First-principles data

Formula; Space group; Functional; Result
tetragonal Be2HfF8; #126; DFT-r2SCAN; average volume per atom 11.9 Å^3/atom
Pb2ZrTiO6(110) [perovskite (100)] with a LiF(100) overlayer; -; r2SCAN+rVV10 with HSE06 band edges; VBM of the film relative to the substrate -3.67 eV
Ag2BaSnSe4(010) with a hexagonal CdS(0001)A overlayer; -; r2SCAN+rVV10 with HSE06 band edges; "VBM of the film relative to the substrate -1.95 eV; CBM of the film relative to the substrate -0.628 eV"
tetragonal SrCdSbF; #129; DFT-HSE06; "calculated smallest valence-to-conduction band separation at the same k-point 1.38 eV; bandgap calculated with spin–orbit coupling (SOC) 1.16 eV"